Compound  Symmetry  Case  Functional  Surface energy [J/m2]
Hf2MnIr(110)  P4/mmm, #123  4.5 Å slab  PET-OMat-S (machine-learned potential)  1.8